Simulation summary

[DD-PBE0 on HSE06 geometries] m-ZrO₂, substitutional osmium impurity at the zirconium site (Os(Zr)), charge 0, spin 1, about C1 symmetry, nucleus: Zr with 7 O at 2.06 to 2.33 Å, 3.36 Å from the atom with the most spin (remark: hardly checked against measurements for such a metal; the isotropic part is numerically unsure by about 3 MHz; the isotropic part lacks core polarization): ⁹¹Zr Fermi contact term A_iso = -8.79 MHz